Task: estimate the rev-vdW-DF2 result for the band of the symmetric C-H stretch of CH2 bonded to C and N (2 modes per cell) at the reacting site after the step O-H* + Hf(NEtMe)4 → O-Hf(NEtMe)3* + HNEtMe on amorphous SiO2 with 4.1 OH per nm² (1.5 nm² cell) (remark: one small patch, and a learned potential made the glass; the product may have lower forms).
Answer: d_avg of the bonds involved in the stretching mode 1.111 angstrom

Q: What does r2SCAN+rVV10 with PBEsol's Born charges and ε∞ give for rutile-phase TiO2 (pseudomorphic (101) film on IrO2, single-domain P21/c phase, ideal rutile frame, at 0 K and constant strain) (remark: this method missed its lab check; undoped rutile TiO2 comes out much too soft)?
A: The large-signal out-of-plane permittivity over ±1 MV/cm is 255, the field-induced polarization perpendicular to the film at 1 MV/cm is 22.45 μC/cm² and the out-of-plane energy storage density at 1 MV/cm is 9.91 J/cm³.

Task: estimate the DFT-LDA result for Ba-doped SrTiO3 perovskite (1 Ba replacing Sr per 8 f.u.) (stress-free, space group P1, pseudocubic axes a ≤ b ≤ c, single domain at 0 K and fixed strain) (remark: the same calculation in r2SCAN+rVV10 missed its lab check; functionals disagree on how polar it is; seems to include a switch that may be irreversible; the cell is polar, so this may be a frozen ferroelectric's response; omits the quantum motion that keeps real SrTiO3 non-polar).
Answer: εr along b between E = −1 and +1 MV/cm 226, electric-field-induced polarisation at 1 MV/cm along the stiffer of +b and −b 15.10 μC/cm², energy-storage density W at E = 1 MV/cm (E ∥ b, stiffer polarity) 5.04 J/cm³, induced polarization along b at 1 MV/cm for the field polarity with the larger response 24.74 μC/cm² and stored energy density U under an electric field of 1 MV/cm in the more polarizable sense along b 5.21 J/cm³

Task: estimate the r2SCAN+rVV10 result for the SiCl2/m-HfO2(-111) adsorption system, fluorinated surface with 18.3 fluorine atoms/nm² (undissociated, 0.76 molecules/nm²) (remark: not checked against measurements; the surface is metastable, as it has a lower form).
Answer: Ead (negative values indicate attraction to the surface) -0.54 eV

Q: What does ωB97X-D3(BJ) give for gaseous CaCl⁻ (singlet, anion of: calcium monochloride)?
A: The Ca–Cl distance is 2.530 angstrom.

Q: What does hybrid DFT (HSE06) give for a vacancy of Se beside a vacancy of Se across the layer in free-standing monolayer GeSe (puckered) (remark: the same atoms are lower as another defect; such sites, shapes and spins missed their lab check)?
A: The net spin polarization N_↑ − N_↓ in the +2 charge state is 0.0 μB, the net spin polarization N_↑ − N_↓ in the +1 charge state is 1 μB, the net spin polarization N_↑ − N_↓ in the 0 charge state is 0.0 μB, the net spin polarization N_↑ − N_↓ in the -1 charge state is 1 μB and the net spin polarization N_↑ − N_↓ in the -2 charge state is 0.0 μB.

Q: What does transition-state theory on rev-vdW-DF2//r2SCAN+rVV10 give for the reaction [C4H9O3P]H* + Mo(NtBu)2(NMe2)2 → [C4H9O3P]Mo(NtBu)2(NMe2)* + HNMe2 (Mo(NtBu)2(NMe2)2 = bis(tert-butylimido)bis(dimethylamido)molybdenum) at a full inhibitor layer of butylphosphonic acid (bound by BuPO3H2 → PC4H10O3* + ½ H2; 5.6 per nm²) on bare (100) face of TiN (1.78 nm² periodic slab, gas held at 10 Pa) (remark: not checked against measurements; from a constrained structure, not a true saddle; its electronic state is in doubt; with estimated vibrations)?
A: The log10 of the forward rate constant from the adsorbed state (s⁻¹) at 250 °C is -82.5.

Q: What does optB88-vdW//rev-vdW-DF2 give for the reaction Ta(CH3)2NCl2* → Ta(CH3)2Cl2* + N* on N-terminated ε-TaN(10-11) (remark: this method puts whole depositions too far uphill)?
A: The ΔE of reaction with adsorbates at infinite separation is 0.42 eV.

Task: estimate the PBEsol on HSE06 geometries result for Sb_Al in α-alumina (charge +1, spin 1/2, about C3 symmetry, nucleus: Al with 6 O at 1.83 to 2.00 Å, 3.47 Å from the atom with the most spin, mean of 3 alike) (remark: this charge is never the stable one).
Answer: aluminum-27 nuclear quadrupole coupling eQV_zz/h -3.25 MHz and net unpaired spin inside the atomic Voronoi polyhedron 0.001 electrons

Q: What does DFT (r2SCAN) give for an In atom (bonded to 5 O at 2.05 to 2.19 Å) (the higher in coupling of 2 such) in indium gallium oxide (amorphous, 1 In per 1 Ga) (defect-free, melt-quenched sample 3) (remark: such values missed their lab check, which had only other elements; a learned potential made the glass)?
A: The C_Q(¹¹⁵In) is 260 MHz and the EFG asymmetry parameter η is 0.88.

Task: estimate the DFT (r2SCAN) result for As substituting for Si at the coincidence interface of C54 TiSi2(001) with bcc Ta(110) (one solute atom every 1.18 nm², tantalum strained 1.6% and 0.2% to fit a 6:15 ratio of surface cells at 10.7° rotation, in the setting with a shortest and c longest) (remark: this method missed its lab check; an idealized interface, with no sites tried inside the Ta; the conductor would break within itself first).
Answer: Rice-Wang change in cleavage work per impurity atom (negative when embrittling), impurity left on the TiSi2 side of the cleaved interface -0.67 eV and change in ideal work of separation per unit area on solute segregation, solute remaining on the TiSi2 surface -0.09 J/m^2

Task: estimate the ωB97X-D3(BJ) result for gaseous WH2F (name: fluorodihydridotungsten).
Answer: zero-point energy correction 0.375 eV